Calculated properties

r2SCAN+rVV10 gives the band of the Si-O stretch of OH bonded to Si (mixed with the motion of the slab's own bonds; 2 modes per cell) at the reacting site after the step O-HfI3* + H2O → O-HfI2(OH)* + HI (earlier: HfI4 binds at O-H and loses I as HI) on Q³ α-cristobalite SiO2(101) surface (4.9 SiOH nm⁻²) (A_cell = 1.6 nm²) (remark: the product may have lower forms) a mean length of the stretching bonds of 1.618 Å, a Cartesian force constant between the bond's two atoms (along the bond) of 28.0 eV/Å² and a share of the named motion in the band of 72 %.